Computed values

[r²SCAN+rVV10 on rescaled rev-vdW-DF2 geometries] single Ru_Ir defect on a site 4.6 Å under the stepped (211) surface of Ir (remark: the same calculation in rev-vdW-DF2 missed its lab check on pure metals): Ru_Ir defect formation energy with chemical potentials from solid Ru and solid Ir = -0.18 eV
[DFT (PBEsol)] rutile TiO2 with 4 In for Ti and 4 Ta for Ti in 8 formula units, lowest arrangement found, stress-free, space group P-421m (remark: not checked against measurements): lowest Γ-point optical phonon frequency (24-atom cell, no LO-TO splitting) = 57 cm⁻¹, frequency of the hardest optical Γ mode in the 24-atom cell with no LO-TO correction = 841 cm⁻¹
[DFT (PBEsol)] wurtzite Al0.75Sc0.25N with Si on 12.5% of the cation sites and compensating vacancies on 4.17% of the cation sites, stress-free, one quasi-random Al28Sc12Si6N48 cell (remark: the same calculation in HSE06 missed its lab check): computed band gap (counting any defect levels) = 2.47 eV
[DFT (r2SCAN)] additional yttrium atom in the amorphous Si3N4 matrix, q = +1, ensemble mean over amorphous models, lowest-energy site in each (remark: this method missed its lab check; a learned potential made the glass; the guest binds to a flaw of the glass in some cells): separation of the yttrium atom from its closest neighbor = 2.27 Å
[HSE06 on r²SCAN geometries] AlN in P63mc, ordered alloy with As on 1 of 8 N sites, wurtzite structure, neutral Al8N7As cell of symmetry P3m1, in shear on (10-10) along [-12-10], other stresses relaxed (remark: not checked against measurements; earlier instabilities weren't tested): theoretical shear strength estimated at the r2SCAN peak-stress strain = 12.9 GPa
[transition-state theory on r²SCAN+rVV10] clean TiN(100), tetrakis(dimethylamido)hafnium adsorbed on a full inhibitor layer of aniline (bound by aniline → C6H6N* + ½ H2; 4.5 per nm²), 1.78 nm² supercell, gas pressure 10 Pa (remark: not checked against measurements; its electronic state is in doubt; with estimated vibrations): log10 of the equilibrium fractional coverage by the intact molecule at 250 °C, ignoring reactions = -9.5
[r²SCAN + SOC] h-zirconium ruthenium phosphide, crystal structure from r2SCAN: Sharvin conductance per unit area through the (0001) plane = 0.709 ×10¹⁵ S/m², Sharvin conductance per unit area through the (10-10) plane = 0.271 ×10¹⁵ S/m², Sharvin conductance per unit area through the (11-20) plane = 0.269 ×10¹⁵ S/m², Sharvin conductance per unit area through the (10-11) plane = 0.622 ×10¹⁵ S/m²
[DFT (PBEsol)] CaCu in P21/m, after r2SCAN structural relaxation, unit cell with b < a < c: ρλ (constant λ, from direction-averaged σ) = 18.5 ×10⁻¹⁶ Ω m²
[r²SCAN with HSE06 band edges] tungsten trioxide in P21/c, Gd dopant on a W site, under the most favourable growth conditions for the dopant, Δμ_Gd = -8.69 eV and Δμ_W = -5.96 eV relative to the elemental phases (remark: the guest's 4f shell is frozen; not checked against measurements): ΔEf(q = -3) with the Fermi energy at the VBM = 10.05 eV, formation energy (EF = Eg/2) = 5.39 eV
[r²SCAN+rVV10] short-circuited TaN(001)/Hf0.5Zr0.5O2(001)/TaN(001) heterostructure with Hf0.5Zr0.5O2 in the polar orthorhombic phase (Pca2_1), 8 cation planes thick, ordered alloy, rock-salt TaN strained to fit the film, abrupt single-domain model, polarization counted from cubic fluorite, at the interface that the polarization points toward (remark: not checked against measurements; the electrode is strained by up to 6.9%): number of contacts from film Zr to electrode Ta, normalized by interface area = 15.1 per nm², closest Zr(film)···Ta(electrode) contact = 3.14 Å, average Zr(film)–Ta(electrode) bond length = 3.49 Å
[r²SCAN+rVV10] tetragonal P42/nmc HfO2 with Ca substituting 3.12% of the cation sites and charge-compensating vacancies on 1.56% of the O sites, epitaxially strained to the (111) plane of the polar phase at -3% biaxial strain, in its own lowest-energy orientation, single Hf31CaO63 SQS (remark: this method missed its lab check; the tetragonal cell is distorted, and is tetragonal only on average): ΔE relative to the polar Pca2_1 film = -23.2 meV per formula unit
[r²SCAN+rVV10] Cl adsorbed on clean Pt(110), coverage 6.9 nm⁻², reaction Cl(g) → Cl(surface), 0.87 nm² surface cell (remark: this method missed its lab check; its electronic state is in doubt; r2SCAN+rVV10's magnetism here may be an artefact): ΔEr averaged over coverage from 0 to this value = -3.24 eV
[HSE06 on r²SCAN geometries] InGaZnO4 in a low-density amorphous state at 5.53 g/cm³, Ga atom (neighbours O at 1.84, 1.86 and 1.91 Å; nearest metal Zn at 2.70 Å; 1.58 Å from the defect) with the most spin in its sphere at an O vacancy (charge +1; the missing O was bonded to 2 Ga and 3 Zn; nearest metals Ga at 1.6 Å, Zn at 2.3 Å, Zn at 2.4 Å, Ga at 2.4 Å and Zn at 2.4 Å) (remark: a learned potential made the glass; this form is never the stable one in HSE06): s contribution to the local spin moment in the PAW sphere = 0.087 electrons, p-orbital spin population in the atom's PAW sphere = 0.083 electrons, d spin density integrated over the atom's PAW sphere = 0.017 electrons
[r²SCAN molecular dynamics] Si3N4, recoiling Si atom, β-Si3N4 structure, bonded to 4 N, 182-atom cell at 0 K, kicked along [-0.23 -0.31 0.54 1], 41° from pointing at a bonded neighbour, on a line that passes 0.8 Å from the N atom 3.8 Å ahead: highest kinetic energy reached by any atom except the primary knock-on atom after a recoil of 35.7 eV = 4.0 eV, highest kinetic energy reached by any atom except the primary knock-on atom after a recoil of 42.8 eV = 5.2 eV, highest kinetic energy reached by any atom except the primary knock-on atom after a recoil of 51.4 eV = 8.7 eV, highest kinetic energy reached by any atom except the primary knock-on atom after a recoil of 56.3 eV = 11.0 eV, highest kinetic energy reached by any atom except the primary knock-on atom after a recoil of 61.6 eV = 13.6 eV
[r²SCAN+rVV10] SiH3(NMe2) adsorbed on bare Cu(111), coverage 1.14 per nm², intact: Bader net charge on the adsorbed molecule or its fragments = -0.08 e, Φ(with adsorbate) − Φ(without adsorbate) = -1.06 eV
[hybrid DFT (HSE06)] zirconium silicate in I41/amd, In dopant on a Zr site (remark: a lower state may be missing; the host's gap may be too narrow; not checked against measurements): (+/−) CTL above the VBM = 0.53 eV, (+/−) CTL below the CBM = 5.92 eV